Computed values

[LAK with a full core hole on r2SCAN geometries] amorphous mixed oxide of indium, gallium and zinc in the atomic proportions 3:1:1, O atom (neighbours Zn at 1.89 Å (which has 4 O), In at 2.03 Å (5 O), In at 2.12 Å (5 O)), defect-free, quenched sample 5, 1 eV broadening, energy scale calibrated to ZnO's measured peak (remark: not checked against measurements; a learned potential made the glass): absolute height of the 1st of 3 peaks in the oxygen K-edge absorption spectrum = 0.86 Mb, O K-edge XAS intensity at the top of peak 2 of 3 (as a cross section) = 0.80 Mb, photoabsorption cross-section σ at the 3rd of 3 O K-edge peaks = 0.56 Mb
[HSE06 on r2SCAN+rVV10 geometries] (001) rs-MgO/rs-BeO SL, 2 and 1 cation planes in turn, stress-free, space group Cm (remark: not checked against measurements; the rock-salt cell is probably only metastable; functionals give different forms of the rock-salt cell): computed electronic band gap = 6.20 eV
[PBEsol] F on N's site in a stack of amorphous HfO2 and amorphous SiO2 between TiN(001) electrodes with 1.7 more O per nm², in the electrode's outer plane at interface 1 (with the amorphous HfO2), at a site bonded to 5 Ti, 8.6×10¹³ per cm² (remark: one site in one model; not checked against measurements): formation energy with E_F at the electrode Fermi level, relative to F2 and N2 molecules = -1.74 eV
[r2SCAN ΔSCF on r2SCAN+rVV10 geometries] Ir(111) with one fcc-bound O atom per four top-layer Ir atoms (2×2 periodicity), Ti atom (in I3Ti; bonded to 3 I, and to O and 2 Ir of the surface) of reacted TiI4 (split into I3Ti (on Ir and O) and I (on Ir)), coverage 0.98 per nm² (remark: its lab check passed, but had no case like this; its calibration, in a metal, may not carry over; other products may be lower; less sure for a transition metal in a compound): Ti 2p3/2 BE (vs. E_F, one-point calibration to experiment) = 455.13 eV
[r²SCAN] BN (F-43m), Fe on B's site, charge -1, 4 unpaired electrons: Fe off-centering distance d_off = 0.00 Å
[r²SCAN] monoclinic Ga2O3, Mo-on-Ga substitution (Mo_Ga), on the Ga site with 4 O neighbours at a mean 1.84 Å, net spin 0 μB at charge +3 and 1 μB at charge +2, in a metastable form at charge +2 (remark: such values missed their lab check): PL band width W(0 K) for electron capture by the +3 state = 0.46 eV
[RPBE on rescaled r2SCAN geometries] Ru2Al3 (I4/mmm, No. 139), unsupported nanowire of diameter 0.63 nm with its axis along [110], made, 10 atoms per repeat, as Al6Ru4 (remark: this method missed its lab check on elements' work functions): workfunction ϕ = 4.25 eV
[HSE06] Ga on Si's site near the interface of SiO2 on Si(001) (model 3), 1.6 Å into the amorphous SiO2 from interface 2, at a site bonded to 4 O, Fermi level at the VBM of Si, against α-Ga and Si (remark: one site in one model; a hybrid's energy for a metal is a doubtful reference; not checked against measurements): defect formation energy E_f for q = -1 = 3.52 eV
[DD-r2SCAN] bixbyite In2O3 (Ia-3, No. 206), complex formed by a Ti-on-In substitution and an In vacancy (Ti_In–V_In), on the In site with 6 O neighbours at a mean 2.18 Å and the In site with 6 O neighbours at a mean 2.19 Å, net spin 2 μB at charge +2 and 1 μB at charge +1 (remark: the same atoms are lower as another defect; the host also self-traps holes; such barriers missed their lab check, and real ones can be far lower): E_b (Marcus), hole capture, q = +1 = 0.00 eV
[HSE06] H interstitial at the SiO2/Si0.75Ge0.25(001) interface (Si0.75Ge0.25 strained to Si), 1.0 Å into the amorphous SiO2 from interface 2, bonded to 1 O at charge +1, bonded to 1 Si at charge -1 (remark: one site in one model; a metastable level; its rebonding leaves an atom further out short of a bond; this method missed its lab check; includes rebonding): vertical CTL from q = 0 to q = -1 with respect to the Si0.75Ge0.25 VBM = 0.93 eV, reorganization energy in the final charge state, q = 0 → -1 = 0.28 eV, vertical CTL from q = -1 to q = 0 with respect to the Si0.75Ge0.25 VBM = 0.34 eV, reorganization energy in the final charge state, q = -1 → 0 = 0.31 eV, mass-weighted atomic displacement on charge capture or emission, ΔQ (0/-1) = 8.3 amu^½ Å
[HISS] hexagonal La2O3 (P-3m1, No. 164), C-on-O substitution (C_O), net spin 0 μB at charge +6 and 1 μB at charge +5, in a metastable form at charge +5 (remark: it has rearranged away from the named sites; one charge is never the lowest (negative U); an unsure charge correction; one vibration describes it poorly; the host also self-traps holes; such values missed their lab check): full width at half maximum of the emission band at 0 K for hole capture at charge +5 = 0.38 eV
[r2SCAN+rVV10] clean InP(110) slab, band of the antisymmetric Hf-Cl stretch of Cl bonded to Hf and In (one mode per cell) at the reacting site after the step HfCl4 → HfCl3* + Cl*, 1.5 nm² cell (remark: the product may have lower forms): average length of the bonds undergoing the stretching vibration = 2.337 Å
[rev-vdW-DF2] amorphous Si3N4 with 4.3 NH2 and 4.3 NH per nm², band of the Si-N stretch of NH2 bonded to Si (3 modes per cell) at the reacting site before the step N-H* + Hf(NMe2)4 → N-Hf(NMe2)3* + HNMe2, 1.2 nm² cell (remark: not checked against measurements; one small patch, and a learned potential made the glass): IR intensity per cell with the field normal to the surface = 62 km/mol
[B3LYP-D4/C-PCM] 2nd TS for Si-O cleavage with HF2⁻(aq) as the etching species and the Si(OSiH3)F2-OSiH3 cluster standing in for SiO2, 2 further explicit waters, etchant at 1 mol/L, associative path; at this point: Si-F forms and H transfer: Si–O distance to the leaving group = 1.692 Å, magnitude of the unstable-mode frequency = 177 cm-1, length of the partially formed Si-F bond = 2.168 Å, attack angle relative to the bond to the leaving group = 177 degrees
[transition-state theory on HSE06-D3(BJ)//r2SCAN+rVV10] low-cristobalite SiO2(101) carrying 4.9 single (Q³) SiOH groups per 100 Å², reaction O-Al(iBu)2* + H2O → O-Al(iBu)(OH)* + isobutane (co-reactant's ligand exchange; following O-H* + Al(iBu)3 → O-Al(iBu)2* + isobutane; the grafted Al is bonded to one O and one OH of the surface), 1.63 nm² cell (remark: r2SCAN+rVV10 missed its lab check on barriers): lg(r/s⁻¹) per vacant site for reaction from the gas phase at 200 °C and 1 Torr = 4.3, lg(r/s⁻¹) per vacant site for reaction from the gas phase at 300 °C and 1 Torr = 3.8, lg(r/s⁻¹) per vacant site for reaction from the gas phase at 400 °C and 1 Torr = 3.5, log_10 k(100 °C) for barrier crossing by the adsorbed reactant (k in s⁻¹) = 4.3, log_10 k(200 °C) for barrier crossing by the adsorbed reactant (k in s⁻¹) = 5.9, log_10 k(300 °C) for barrier crossing by the adsorbed reactant (k in s⁻¹) = 7.0
[HSE06 on r2SCAN geometries] amorphous In-Ga-Zn oxide (In:Ga:Zn = 1:1:2), O atom (bonded to 4 Zn at 1.90 to 2.07 Å), defect-free, quenched sample 8 (remark: such values missed their lab check; a learned potential made the glass): NQCC C_Q for ¹⁷O = 2.42 MHz
[r2SCAN on r2SCAN+rVV10 geometries] (0001) face of alpha-phase Al2O3, hydroxylated to 5.1 terminally bound and 5.1 bridge-bonded OH per nm², N atom (bonded to 2 C, and to Al of the surface) of intact adsorbed pyridine, coverage 0.73 per nm² (remark: a bond of the surface opens): Bader charge on N in the ground state = -1.49 e, Bader charge on N in the core-hole state, including the charge of the hole = -1.29 e, gain in QTAIM electron population of the adsorbate due to the core hole (exaggerates the charge transfer) = 0.14
[r²SCAN] wurtzite GaN (P63mc), Be on Ga's site next to S on N's site, charge 0, Cs symmetry, local vibrational mode: the 4th highest of 5, mostly of atoms other than the defect's Be, in a phonon gap (remark: its lab check passed, but had no case like this): harmonic vibrational frequency = 404 cm-1, vibrational frequency in the harmonic approximation with one sulfur-32 atom 2.14 Å from the defect's beryllium replaced by sulfur-34 = 395 cm-1
[r²SCAN] am-InGaZnO4, metal with a share of the trapped electrons at an O vacancy holding one H (charge -1; with two electrons trapped on metals) (remark: such values missed their lab check; a learned potential made the glass; some sites may ionize in a larger cell; some sites include a lasting rearrangement of the glass; most sites are probably less stable than at charge +1): ⁶⁷Zn QCC magnitude (C_Q), avg. of 27 sites where the metal is Zn = 21.5 MHz, lower end of the range of ⁶⁷Zn C_Q magnitudes across 27 sites occupied by zinc = 9.0 MHz, 27-site maximum of the magnitude of C_Q = eQV_zz/h for Zn-67 where the atom in question is Zn = 48.1 MHz, site-to-site variation in the absolute ⁶⁷Zn quadrupole coupling constant C_Q (1σ, 27 zinc sites) = 10.0 MHz, ⁶⁷Zn NQCC magnitude abs(C_Q), averaged over the 5 sites where it is bonded to 2 O and 1 H = 27.9 MHz, average absolute quadrupolar coupling constant C_Q of Zn-67, 15 sites bonded to 3 O = 19.0 MHz
[PBEsol on HSE06 geometries] wurtzite AlN (P63mc, No. 186), complex formed by a B-on-Al substitution and a Sc-on-Al substitution (B_Al–Sc_Al), charge +1, spin 1/2, about Cs symmetry: summed spin population Σρ(Al) = 0.02 electrons, summed spin population Σρ(B) = 0.00 electrons, summed spin population Σρ(N) = 0.97 electrons, summed spin population Σρ(Sc) = 0.00 electrons
[PBE0-D3(BJ)//ωB97X-D3(BJ)] gas-phase reaction SiBr4 + CH3CH2OH → SiBr3OCH2CH3 + HBr (remark: the same calculation in ωB97M-V missed its lab check on activation energies; part of the path wasn't followed, so the barrier may be higher): H(TS) − H(separated reactants) at 298 K on the singlet (S = 0) surface = 46.7 kJ/mol
[PBE0-D3(BJ)//ωB97X-D3(BJ)] gas-phase dissociative ionization e⁻ + CoCp(NMe3) → Co(NMe3)⁺ + Cp + 2 e⁻ (remark: not checked against measurements): reaction threshold energy from thermochemistry at 0 K = 9.13 eV
[optB88-vdW on rev-vdW-DF2 geometries] bare Cu(100), ordered monolayer of the thiol C6HF5S (R-SH → RS* + ½ H2, R = pentafluorophenyl) (remark: not checked against measurements; without the metal adatoms that real thiolates bind; a small difference, which magnifies errors): differential reaction energy per molecule from 2.63 to 3.16 molecules/nm² (negative = favorable) = -2.4 eV, differential reaction energy per molecule from 3.16 to 3.94 molecules/nm² (negative = favorable) = -2.5 eV
[r2SCAN+rVV10] Sn-doped antipolar orthorhombic Pbca HfO2 with 6.25% of the cation sites occupied by Sn, clamped to the polar phase's (111) plane at -2% biaxial strain, in its own lowest orientation, one quasi-random Hf30Sn2O64 cell: effective coordination number of tin = 6.8, mean Sn bond length = 2.111 Å, effective coordination number of hafnium = 6.8, mean Hf bond length = 2.120 Å, effective coordination number of oxygen = 3.4, mean O bond length = 2.118 Å